Simulation summary

At the rev-vdW-DF2//r2SCAN+rVV10 level, bis(ethylcyclopentadienyl)ruthenium adsorbed on a full inhibitor layer of acetic acid (bound by AcOH + OH* → C2H3O2* + H2O; 3.9 per nm²) on amorphous Ta₂O₅ film surface with an areal OH density of 4.7/nm² (in-plane cell area 1.27 nm²) (remark: not checked against measurements; one patch of a glass that a learned potential made; the slab has a lower form) shows an energy change on adsorption of the intact molecule (negative if bound) of -0.71 eV.
At the vdW-DF2 level, HCl on unpassivated, bare Rh(111) (molecular adsorbate, areal density 1.01 nm⁻²) (remark: the same calculation in r2SCAN+rVV10 missed its lab check; at best metastable, as a reacted form is lower in r2SCAN+rVV10) shows an adsorption energy (negative if bound) of -0.20 eV.
According to PBEsol (partly with r2SCAN force constants), GaP has a phonon f_max of 11.9 THz, an orientation-averaged slow shear wave velocity of 3.31 km/s, a directionally averaged fast transverse sound velocity of 3.79 km/s and an angle-averaged longitudinal acoustic (LA) velocity of 6.17 km/s.
According to DFT (PBEsol), the band of the bend of SiH bonded to Ge and two Si (2 modes per cell) at the reacting site before the step H* + H* → H2(g) (at two bonded surface atoms (Ge-H and Ge-H)) on H/Si(110) (1.3 nm² per periodic cell) (remark: not checked against measurements; rough, from few k-points) has an in-plane IR intensity per cell (x + y) of 580 km/mol.
According to r2SCAN meta-GGA, an O monovacancy neighboring N substituting for O in alpha-Al₂O₃ (charge +1, C1 symmetry, local vibrational mode: the only one) (remark: its lab check passed, but had no case like this) has a harmonic frequency of 934 cm^-1 and a harmonic LVM frequency (defect nitrogen as ¹⁵N instead of ¹⁴N) of 912 cm^-1.
According to HISS, an O vacancy near the interface of monoclinic HfO2(001) on amorphous SiO2 (0.8 Å into the monoclinic HfO2 from interface 2, at a site bonded to 2 Hf) (remark: one site in one model; one charge is only metastable; the same calculation in HSE06 missed its lab check) has an E_t − E_V (-1/-2, m-HfO₂) of 6.71 eV.
According to binary-encounter-Bethe (BEB) theory on Hartree-Fock orbitals with an ωB97M-V threshold, gaseous PtCl2 (name: platinum dichloride) (remark: not checked against measurements; Hartree-Fock's electronic state may differ from DFT's) has a maximum total EI cross section of 10.7 Å² and a peak position of the electron-impact ionization cross section of 76 eV.
According to ωB97X-D3(BJ), gaseous Rh(C5Me5)(CO)2⁻ (doublet, anion of: dicarbonyl(pentamethylcyclopentadienyl)rhodium) has a lowest net spin N_α − N_β on one CO ligand (Hirshfeld partitioning) of 0.10 and a highest Hirshfeld spin population on one carbonyl ligand of 0.23.
At the rev-vdW-DF2//r2SCAN+rVV10 level, the reaction Ti(acac)3* + F* + Sn(acac)2(g) → Ti(acac)4* + SnF(acac)(g) at a top Ti atom (originally bonded to 4 O and 2 F) on anatase TiO₂(101) covered with 10.3 F per nm² (1.16 nm² slab cell) (remark: not checked against measurements; a state may be metastable; crowded by its periodic images) shows a ligand-uptake reaction energy of 0.42 eV.
At the r2SCAN+rVV10 level, the adsorbed Au atom on suspended monolayer GeSe with the puckered, black-phosphorus-like structure (remark: not checked against measurements) shows a binding energy of the free neutral atom to the sheet (positive if bound) of 2.03 eV.
At the r2SCAN meta-GGA level, interstitial H in amorphous In-Ga oxide (In:Ga = 3:1) (charge +1, as a hydroxyl whose O is bonded to Ga at 1.94 Å, In at 2.29 Å, In at 2.35 Å, with the next O 2.44 Å from H) (remark: a learned potential made the glass; this method's wavenumbers just missed their lab check) shows an O-H stretching vibration wavenumber without anharmonic correction of 3571 cm^-1, an O–H bond length of 0.978 Å and a QTAIM charge of H of 0.61 e.
At the LAK ΔSCF on r2SCAN geometries level, an In atom (neighbours O at 2.00, 2.01, 2.20, 2.21 and 2.39 Å; nearest metal Zn at 3.08 Å; 3.88 Å from the defect) at an O vacancy (charge +2; the missing O was bonded to 2 Ga and 1 Zn; nearest metals Ga at 1.9 Å, Ga at 2.0 Å, Zn at 2.7 Å, Zn at 2.8 Å and Zn at 3.2 Å) in a-InGaZnO₄ model prepared by cooling at 3 K/ps (remark: not checked against measurements; a learned potential made the glass; without the cell's charged background, about 0.2 eV higher per unit of positive charge) shows an In 3d XPS binding energy shift vs. the mean over In atoms in the defect-free film of 0.21 eV.